LDA on rescaled PBEsol geometries predicts that the B step (close-packed, with a triangular microfacet) on the (111) surface of Ir (Fm-3m) (unreconstructed, one layer high, from the vicinal (775) surface with terraces 14.9 Å wide) (remark: such dipoles came out smaller than the few measured ones) has a step dipole moment per period (positive if it lowers the work function) of 0.207 D. r2SCAN+rVV10 on r2SCAN geometries gives an Mo atom dissolved interstitially in amorphous AlN (charge +2, Fermi level at the gap centre, ⟨lowest-energy site⟩ averaged over the simulation cells) (remark: not checked against measurements; a learned potential made the glass) a solution energy (against bulk Mo) of 3.60 eV and a solution energy (against a free Mo atom) of -2.38 eV. harmonic transition-state theory on rev-vdW-DF2 gives the reaction SiBr3* → SiBr2* + Br* on Si-terminated ZrSi2(021) (axes c < a < b) (remark: this method missed its lab check on barriers; no saddle was found on the path) a log10 of the forward rate constant in s⁻¹ (200 °C) of 11.1, a log10 of the forward rate constant in s⁻¹ (300 °C) of 11.6, a log10 of the forward rate constant in s⁻¹ (400 °C) of 11.9 and a log10 of the backward rate constant in s⁻¹ (300 °C, per site at unit coverages) of 4.3. r2SCAN on r2SCAN+rVV10 geometries predicts that a B atom (bonded to 3 Cl, and to O of the surface) of intact adsorbed BCl3 on α-quartz SiO2(0001) surface at a geminal hydroxyl coverage of 9.7 nm⁻² (θ = 0.70 nm⁻²) has a Bader charge of B (ground state) of 2.13 e, a Bader charge of B (with the core hole, counting its charge) of 0.86 e and an adsorbate's gain of Bader electrons with the core hole (which overstates the charge transfer) of 0.35. transition-state theory on rev-vdW-DF2//r2SCAN+rVV10 (no better than guessing on published processes) gives the initial uptake of tricarbonyl(trimethylenemethane)ruthenium after the inhibitor bis(dimethylamino)dimethylsilane (100 Pa; a full layer wherever it stays) on uncovered TiN(100) vs. amorphous Si3N4 functionalized with NH2 at 4.3/nm² and NH at 4.3/nm² (under 10 Pa of precursor) (remark: this method missed its lab check on sticking probabilities; first steps on ideal surfaces, not a film's selectivity; one patch of a glass that a learned potential made; the limits are for a further step that takes 1 s or no time; the slab has a lower form; this approach missed its lab check on selectivity; uptake on TiN(100) may be too low) a lower limit of log10 of the uptake rate on TiN(100) over that on Si3N4 (150 °C) of 3.8, a lower limit of log10 of the uptake rate on TiN(100) over that on Si3N4 (250 °C) of 0.6, a lower limit of log10 of the uptake rate on TiN(100) over that on Si3N4 (350 °C) of -1.6, a upper limit of log10 of the uptake rate on TiN(100) over that on Si3N4 (150 °C) of 13.7, a upper limit of log10 of the uptake rate on TiN(100) over that on Si3N4 (250 °C) of 12.0 and a upper limit of log10 of the uptake rate on TiN(100) over that on Si3N4 (350 °C) of 9.7. DFT-PBEsol predicts that monoclinic (P21/c) ZrO2 with Ce on 6.25% of the cation sites (clamped to the polar phase's (001) plane at +3% biaxial strain, in its own lowest orientation, one quasi-random Zr30Ce2O64 cell) (remark: not checked against measurements) has a shortest edge of the pseudocubic cell of 5.130 Å, a middle edge of the pseudocubic cell of 5.229 Å and a longest edge of the pseudocubic cell of 5.432 Å. HSE06 (partly with r2SCAN force constants) + T-matrix and Boltzmann transport predicts that a P-for-Si substitution in beta-CSi (defects of charge +1 at 1 × 10²⁰ cm⁻³, no scattering by free electrons or holes) (remark: the same calculation in r2SCAN missed its lab check on dopants that give free carriers; the defect's scattering is probably a little low) has a reduction of the lattice thermal conductivity at 300 K of 5.2 % and an added thermal resistivity at 300 K of 0.10 m K/kW. rev-vdW-DF2 predicts that an atomic W adlayer on tungsten (110) (supercell area of 1.14 nm²) (remark: a forced packing, past saturation) has a work function (15.8 per nm²) of 4.93 eV and a mean Bader charge per adsorbate (15.8 per nm²) of -0.08 e. DFT (r2SCAN) gives an O atom (bonded to 2 In and 1 Ga; 2.55 Å from the defect) at an O vacancy holding one H (charge -1; as H on metal; the missing O was bonded to 2 In and 1 Ga; nearest metals Ga at 1.5 Å, In at 1.7 Å, In at 2.3 Å, Ga at 3.8 Å and In at 3.9 Å) in amorphous oxide with a metal composition of In:Ga:Zn = 2:1:1 (remark: not checked against measurements; a learned potential made the glass; metals trap two of the electrons, and in HSE06 such forms are almost never as stable as charge +1; without the cell's charged background, about 0.2 eV higher per unit of positive charge; with the core hole its sign may differ) an initial-state O 1s binding-energy shift (relative to its element's mean in the defect-free film) of 0.04 eV and an initial-state O 1s binding-energy shift (relative to the same atom without the defect) of -0.04 eV. r2SCAN+rVV10//rev-vdW-DF2 predicts that *SiI3 → *SiI2 + *I on CoSi2(111) (Si-terminated) (remark: not checked against measurements) has a reaction energy (each species adsorbed separately) of -0.58 eV. DFT-PBEsol predicts that C replacing Si at the Σ5 (310) symmetric tilt boundary about [001] in fluorite-structured NiSi2 (one impurity atom per 0.92 nm²) (remark: not checked against measurements; the fracture surfaces are metastable; a lower, rearranged form isn't counted; the cut leaves faces that lie above the crystal's plain ones) has a Rice-Wang change in the work of separation per solute atom (negative if embrittling) (solute at its most stable site on either fracture surface) of -0.26 eV. optB88-vdW//rev-vdW-DF2 gives the reaction of adsorbed N(CH3)2 with adsorbed CH3OH to form adsorbed HN(CH3)2 and CH3O on Mo(111) (remark: not checked against measurements) a reaction energy (each species adsorbed separately) of -0.57 eV.